Simulation summary

A C atom (in a molecule with no bond to the surface; bonded to O and Ru; C-O 1.14 Å, C-Ru 1.93 Å; one of 2 alike) of intact adsorbed tricarbonyl(1,3-cyclohexadiene)ruthenium on a-SiO2 with OH coverage of 4.1 nm⁻² (coverage 0.69 per nm²) was studied in r2SCAN ΔSCF on r2SCAN+rVV10 geometries (remark: its lab check passed, but had no case like this; one small patch, and a learned potential made the glass; the surface is metastable, as it has a lower form), where its core-level C 1s binding energy (from the vacuum level of the adsorbate-free surface, calibrated to one measured line) equals 292.76 eV.